Computed values

BiCuAuIn (#156), (11-20) surface plane, 4.3 Å thick film | HSE06 | calculated band gap 0.00 eV